Simulation summary

Calculations on the gas-phase dissociative electron attachment e⁻ + Te(NMe2)2 → Te(NMe2)⁻ + NMe2 with CCSD(T)//ωB97X-D3(BJ) (remark: not checked against measurements) yield a thermochemical reaction threshold ΔE(0 K) of 0.18 eV.
With DFT-r2SCAN, we obtain for Al-substituted SiGe (F-43m, 3.12% Al occupancy on the Si site, 7.3×10²⁰ cm⁻³) (ordered alloy, periodically repeated neutral dopants, lattice constants fixed at the undoped r2SCAN values, no SOC) (remark: not checked against measurements) a distance of the Fermi level below the top of the valence band when as many holes are added to the undoped host's rigid bands of 0.296 eV and a N(EF) of the undoped host with rigid bands at the same hole concentration of 4e+21 per eV per cm³.
Calculations on interstitial H (charge 0; with a neutral H atom or a hole on O) in amorphous In-Ga-Zn oxide (In:Ga:Zn = 1:1:4) with HSE06 on r2SCAN geometries (remark: not checked against measurements; a learned potential made the glass; such forms are almost never the stable ones; most sites ionize in HSE06) yield a square root of the second central moment of the full In, Ga and H EPR hyperfine pattern (mean over 8 sites) of 18.9 mT, a σ of the entire EPR pattern (In, Ga and H hfs), min of 8 sites of 13.5 mT, an rms width of the whole ESR spectrum from In, Ga and H hyperfine splittings (largest of 8 sites) of 39.9 mT and a site-to-site scatter (1σ, 8 sites) in the standard deviation of the entire EPR pattern arising from In, Ga and H hyperfine interactions of 8.7 mT.
With B2GP-PLYP-D3(BJ)//ωB97X-D3(BJ), we obtain for the ionizing electron–GaCl(NH2)2 collision producing GaCl(NH2) + NH2⁺ + 2e in the gas phase (remark: not checked against measurements) a thermochemical reaction threshold ΔE(0 K) of 14.84 eV.
Calculations on the reaction P=O + H2O → P(OH)-OH of one molecule with one P=O bond in B/P co-doped amorphous silica (3 B and 2 P per 14 Si, Si28B6P4O75 supercell) (at one 1.45 Å bond picked as typical, with the attacked P bonded to O at 1.45, O at 1.57, O at 1.57 and O at 1.58 Å, and the double bond's O to P at 1.45 Å, the 2nd of 2 such) with PBE0-D3(BJ) on r2SCAN+rVV10 geometries (remark: the same calculation in r2SCAN+rVV10 missed its lab check on reaction energies; the glass is a bond-switching model) yield an E(product) − E(empty glass) − E(free molecule) of 0.05 eV.
With r2SCAN+rVV10, we obtain for the reaction Hf* + 4 F* + Zn(C2H5)2(g) → Hf vacancy + HfF3(C2H5)(g) + ZnF(C2H5)(g) at a top Hf atom (originally bonded to 5 F and 1 O) on amorphous HfO2 with 6.7 F per nm² (1.19 nm² cell) (remark: this method missed its lab check on which materials etch; one patch of a glass that a learned potential made; the surface is metastable, as it has a lower form) an energy change of the overall reaction per etched atom of 5.34 eV.
With r2SCAN-D4//ωB97X-D3(BJ), we obtain for dissociative electron capture by gaseous FeO(OH) to give Fe(OH)⁻ and atomic oxygen (remark: not checked against measurements; a ground state's spin is unsure) a thermochemical reaction threshold ΔE(0 K) of 3.80 eV.
Calculations on a gain peak (mostly the O-H stretch of OH bonded to Ge) in the infrared difference spectrum (after less before, reacting groups only, field normal to the surface, 20 cm-1 line width) of the step O-H* + MoO2Cl2 → O-MoO2Cl* + HCl on Ge(100)-(2×1), with one OH and one H on each dimer, and every OH on the same side of the row (1.3 nm² cell) with r2SCAN+rVV10 (remark: the product may have lower forms) yield an ω_harm of 3777 cm-1.